Computed values

Ag2SeO2 (No. 198), spin-unpolarized by HSE06 hybrid DFT → calculated minimum direct band gap 1.54 eV, mass density 6.04 g/cm3
Fe5AlMo2O12 (R3) by r²SCAN+U → mass density 5.50 g/cm3
Ge2S5 (P-421c), no spin by r²SCAN+rVV10 → volume 25.2 Å³/atom
aluminium orthophosphate (AlPO4) (No. 14) by HSE06 hybrid DFT → calculated minimum direct band gap 7.14 eV
Rh2VIn (No. 225) by r2SCAN meta-GGA → volume 15.3 Å³/atom
SrSn2 (No. 166) by r²SCAN+rVV10 → modulus of rigidity (G) 24 GPa, Young modulus 60 GPa
MnVSiO4 (No. 62) by r²SCAN+U → maximum on-site magnetic moment 4.23 μB, saturation magnetic polarisation Js 0.00 T, lowest energy among non-FM spin configurations, referenced to FM -57 meV per magnetic atom
Zn2InN (No. 11) by r2SCAN meta-GGA → mass density 6.59 g/cm3, signed distance to the hull of all other phases (positive above) 77 meV/atom, E_coh 2.51 eV atom⁻¹, density of states at the Fermi energy 0.16 per eV per atom
Sc2Ge2Te5 (No. 11) by r²SCAN+rVV10 → volume 29.3 Å³/atom
Ni2Pd3Ag (No. 123) by r2SCAN meta-GGA → incompressibility 168 GPa
FeRh3PdAl5 (No. 99) by r2SCAN meta-GGA → enthalpy of formation -0.92 eV atom⁻¹
Ti4Mo (No. 69) by r2SCAN meta-GGA → mass density 5.62 g/cm3, E_coh 4.84 eV atom⁻¹, density of states at the Fermi energy 1.205 per eV per atom
TeSeO4 (Ima2) by r2SCAN meta-GGA → net magnetization 0.00 μ_B/atom
BiVSiO6 (No. 7) by r²SCAN+rVV10 → enthalpy of formation -2.43 eV atom⁻¹
vanadium(IV) oxide (VO2) (No. 15) by r²SCAN+U (remark: not an altermagnet) → spin polarisation of the current along its most favourable direction 0.00 %, maximum altermagnetic spin splitting 0.00 eV, average altermagnetic spin splitting 0.000 eV
Ca3Co2O5 (No. 31) by r²SCAN+U → mass density 4.05 g/cm3, signed distance to the hull of all other phases (positive above) 16 meV/atom
Ru2VO6 (P21/c) by r²SCAN+U → volume 10.2 Å³/atom
NiW2O6 (Fm-3m) by r²SCAN+U → volume 12.5 Å³/atom
ZrCoPd2 (No. 123) by r2SCAN meta-GGA → volume 15.0 Å³/atom
Cu2AsF (No. 4) by r²SCAN+rVV10 → volume 14.9 Å³/atom
Na2SrGe (No. 225), (331) surface plane by r2SCAN meta-GGA (remark: perhaps lowered by a distortion) → specific surface energy 0.30 J m⁻²
RuSbTe4 (No. 194) by r²SCAN+rVV10 (remark: the magnetic order is undecided) → maximum on-site magnetic moment 0.30 μB, saturation magnetic polarisation Js 0.03 T, magnitude of the spin polarization at the Fermi level 19 %, lowest energy among non-FM spin configurations, referenced to FM 3 meV per magnetic atom
BaZrSe2S (No. 62) by r²SCAN+rVV10 → enthalpy of formation -2.02 eV atom⁻¹
MoGeBi (No. 62) by r²SCAN+rVV10 → calculated band-gap energy 0.00 eV